First-principles data

At the RPBE//r2SCAN+rVV10 level, the etch step *MoOCl2 + *Cl → MoOCl3(g) (the Mo is an adatom, and takes Cl from the terrace) on Mo(110) + 3.6 Cl nm⁻² (terrace) (1.12 nm² cell) (remark: not checked against measurements; the product is barely a minimum) shows a surface reaction energy before product desorption of 0.91 eV.